Computed values

half-Heusler yttrium platinum bismuthide, uniaxially strained by -2% along [111] by PET-MAD-S 1.6+D3(BJ) (machine-learned potential) => strain energy 3.144 meV per atom, uniaxial stress (+ tensile, − compressive) -2.050 GPa
Rb2NiTe2 (Immm), +3% shear strain between [100] and [010] by r²SCAN+rVV10 => strain energy 1.902 meV per atom, σ_shear 0.612 GPa
ZnS (P63mc), -2% biaxial strain in the (0001) plane by PBEsol => strain energy 8.279 meV per atom, mean in-plane stress (negative in compression) -3.313 GPa
Zn4InScO7 (P63/mmc), +3% biaxial strain in the (0001) plane by CHGNet 0.3.0 (machine-learned potential) => strain energy 16.47 meV per atom, mean in-plane stress (negative in compression) 6.513 GPa
YAl2N3 (Cmc21), -2% uniaxial strain along [010] by SevenNet-0+D3(BJ) (machine-learned potential) => strain energy 2.313 meV per atom, uniaxial stress (+ tensile, − compressive) -2.950 GPa
Co2SbAsS2 (P21, no. 4), +0.8% isotropic strain within the (001) plane by PET-MAD-S 1.6 (machine-learned potential) => strain energy 1.848 meV per atom, mean in-plane stress (negative in compression) 2.315 GPa
SnSi2Ge3 (Imm2), +2.4% biaxial strain in the (001) plane by SevenNet-0 (machine-learned potential) => strain energy 5.574 meV per atom, mean in-plane stress (negative in compression) 1.495 GPa
TiSiC2 (P63mc, no. 186), +1.6% [0001] uniaxial strain, lateral dimensions fixed by PBEsol => strain energy 1.874 meV per atom, uniaxial stress (+ tensile, − compressive) 3.956 GPa
tungsten ditelluride, nanosheet, +1.6% in-plane biaxial strain by SevenNet-0 (machine-learned potential) => strain energy 3.593 meV per atom, mean normal membrane stress (tension positive) 0.932 N/m
ordered PbTi0.5Hf0.5O3 (Pmm2, no. 25), -1% isotropic strain within the (001) plane by optB88-vdW => strain energy 1.977 meV per atom, mean in-plane stress (negative in compression) -2.264 GPa
CoFe (Amm2, no. 38), uniaxially strained by -1.5% along [001] by EAM (force field) => strain energy 1.406 meV per atom, uniaxial stress (+ tensile, − compressive) -2.586 GPa
Pd2NiPtGe4 (Pm, no. 6), -0.8% isotropic strain within the (001) plane by SevenNet-0 (machine-learned potential) => strain energy 0.697 meV per atom, mean in-plane stress (negative in compression) -0.884 GPa
Sr2AsF (P4/mmm, no. 123), -2% isotropic strain within the (001) plane by PBEsol (remark: doubtful) => strain energy 10.31 meV per atom
Na2LiCo3O6 (C2/m, no. 12), -3% isotropic strain within the (001) plane by PBE => strain energy 14.30 meV per atom, mean in-plane stress (negative in compression) -8.364 GPa
silica (C2/c, no. 15), -2.25% isotropic strain within the (001) plane by PBE => strain energy 3.900 meV per atom, mean in-plane stress (negative in compression) -1.618 GPa
Pt2HgTe3 (P-3m1, no. 164), -1% isotropic strain within the (0001) plane by MACE-MPA-0 (machine-learned potential) => strain energy 1.568 meV per atom, mean in-plane stress (negative in compression) -0.950 GPa
hafnium silicate (Cmmm, no. 65), +2.4% isotropic strain within the (100) plane by PET-MAD-S 1.6 (machine-learned potential) => strain energy 17.89 meV per atom, mean in-plane stress (negative in compression) 11.42 GPa
SnCd2Se3 (I4/mmm, no. 139), -1.2% isotropic strain within the (100) plane by PET-OMAD-S (machine-learned potential) => strain energy 2.168 meV per atom, mean in-plane stress (negative in compression) -1.228 GPa
In2GaAlAs2P2 (Pmm2), +3% shear strain between [100] and [010] by PET-OMat-S (machine-learned potential) => strain energy 1.634 meV per atom, σ_shear 0.685 GPa
LaScTa2O8 (Cm, no. 8), uniaxially strained by -1.5% along [001] by PBEsol => strain energy 1.431 meV per atom, uniaxial stress (+ tensile, − compressive) -2.111 GPa
gallium nitride, +3% isotropic strain within the (0001) plane by GFN1-xTB (tight binding) => strain energy 14.64 meV per atom, mean in-plane stress (negative in compression) 5.710 GPa
Ti3VO8 (C2/m), +1.5% biaxial strain in the (100) plane, other dimensions held by MACE-MPA-0 (machine-learned potential) => strain energy 7.090 meV per atom, mean in-plane stress (negative in compression) 6.931 GPa
alpha-silicon nitride, +1.5% biaxial (0001) strain at constant perpendicular cell length by PET-OMAD-S (machine-learned potential) => strain energy 7.690 meV per atom, mean in-plane stress (negative in compression) 7.616 GPa
β-Li2SO4 (P21/c), -1% uniaxial strain along [010] by RPBE => strain energy 0.197 meV per atom, uniaxial stress (+ tensile, − compressive) -0.500 GPa
Ba2SnTiO6 (Fm-3m, no. 225), +2% isotropic strain within the (001) plane by LDA => strain energy 11.21 meV per atom, mean in-plane stress (negative in compression) 6.567 GPa
SnGePCl, nanosheet, +0.75% in-plane biaxial strain by PBEsol => strain energy 0.306 meV per atom, mean normal membrane stress (tension positive) 0.526 N/m
In2VPO8 (Amm2, no. 38), +3.6% isotropic strain within the (001) plane by rev-vdW-DF2 => strain energy 19.20 meV per atom, mean in-plane stress (negative in compression) 6.233 GPa
ordered Si1.5Ge0.5C (Cc, no. 9), +2.4% biaxial (001) strain at constant perpendicular cell length by r²SCAN => strain energy 19.14 meV per atom, mean in-plane stress (negative in compression) 9.202 GPa
aluminum nitride, +0.5% isotropic strain within the (0001) plane by r²SCAN+D3(BJ) => strain energy 0.661 meV per atom, mean in-plane stress (negative in compression) 2.420 GPa
zinc indium sulfide (Fd-3m, no. 227), +1.6% [111] uniaxial strain, lateral dimensions fixed by LDA => strain energy 2.156 meV per atom, uniaxial stress (+ tensile, − compressive) 2.229 GPa
platinum dibismuthide (I4/mmm, no. 139), +2% isotropic strain within the (001) plane by PBE+D3(BJ) (remark: doubtful) => strain energy 6.416 meV per atom
WSSe (P-3m1, no. 164), +2.4% [1-100] uniaxial strain, lateral dimensions fixed by PBE+D3(BJ) => strain energy 6.874 meV per atom, uniaxial stress (+ tensile, − compressive) 5.027 GPa